First-principles data

* InB3N2P2 (Cm): PBE DOS within ~0.4 eV of EF 0.183 states/eV per atom